Calculated properties

Si(100)–Lu3Si5 interface, with Ag segregation
functional: r2SCAN
interface energy: 0.74 J/m²

GaP–AlxGa1−xP (x = 0.3125) heterointerface grown on GaP(001)
functional: HSE06 + spin-orbit coupling
electron barrier from the first layer into the second: -0.183 eV
hole barrier from the first layer into the second: 0.182 eV
calculated first layer's gap: 2.218 eV
calculated second layer's gap: 2.218 eV

RbO(011) [Immm]/LaScO3(111) [Pnma] interface
functional: r²SCAN+rVV10 with HSE06 band edges
valence offset (film less substrate): 2.10 eV
conduction offset (film less substrate): -0.24 eV

Zr2Si on Si(001), with segregated Se
functional: r2SCAN
interface energy: 0.45 J/m²

InGaP2(001)–Gd interface
functional: r²SCAN with HSE06 band edges
remark: this method failed a lab check: a barrier's change between two contacts on one III–V crystal; this method failed a lab check: a barrier's change between two nitrides or other such compounds on Si or Ge; 4f levels left out
electron barrier: 0.46 eV
hole barrier: 1.27 eV

I4/mmm MoSi2(001) on Pnma NdBO3(101)
functional: r²SCAN+rVV10
remark: this method failed a lab check: work of separation
work of separation: 0.88 J/m²

AlN(0001)–LuSi interface
functional: r²SCAN with HSE06 band edges
remark: this method failed its lab check
electron barrier: 2.04 eV
hole barrier: 3.57 eV

BaSi2O5(100) [Pnma]/ZnS(111)A [F-43m] interface
functional: r²SCAN+rVV10 with HSE06 band edges
valence offset (film less substrate): -1.62 eV
conduction offset (film less substrate): 1.65 eV

Ba3SiO5(110) [I4/mcm]/Sr2Sn(100) [Pnma]
functional: r²SCAN+rVV10
work of separation: 1.19 J/m²
shortest distance across: 2.34 Å
interface dipole: -1.25 eV

ScB2(0001) [P6/mmm]/RuAs2(001) [Pnnm]
functional: r²SCAN+rVV10
shortest distance across: 2.13 Å
interface dipole: 1.04 eV

Pd(001) deposited on B2O3(01−11)
functional: r²SCAN+rVV10
remark: this method failed a lab check: a work of adhesion's change between two substrates
work of separation: 0.52 J/m²
work of adhesion (at most twice the metal's surface energy): 0.52 J/m²
contact angle: 139 degrees

In0.8125Ga0.1875As0.375P0.625–InP heterointerface grown on InP(110)
functional: HSE06 + spin-orbit coupling
electron barrier from the first layer into the second: 0.134 eV
hole barrier from the first layer into the second: 0.203 eV
calculated first layer's gap: 1.047 eV
calculated second layer's gap: 1.384 eV

KTaxSb1−xO3 (x = 0.75)–SrxCa1−xSnO3 (x = 0.5) heterointerface grown on SrTiO3(001)
functional: a dielectric-dependent hybrid + spin-orbit coupling
remark: this method failed a lab check: barrier for electrons
electron barrier from the first layer into the second: 0.576 eV

Si(100)–TiSi interface
functional: r²SCAN with HSE06 band edges
remark: this method failed its lab check
electron barrier: 0.47 eV
hole barrier: 0.65 eV

V5Si3(110) [I4/mcm] deposited on BaTiO3(010) [Amm2]
functional: r²SCAN+rVV10 with HSE06 band edges
remark: this method failed a lab check: a barrier's change between two metals on one substrate
electron barrier: 0.12 eV
hole barrier: 3.40 eV

RuAl(100) [Pm-3m]/Sr2Nb2O7(010) [Cmc2_1]
functional: r²SCAN+rVV10
remark: this method failed a lab check: work of separation
work of separation: 1.77 J/m²